Calculated properties

Mg2 S3 Zn1 in Cmc2_1, #36 was studied in the Wannier-Mott model (on r²SCAN's masses and permittivity) (remark: by the Wannier-Mott model), where its calculated binding energy of the exciton that the optical gap counts equals 0.14 eV.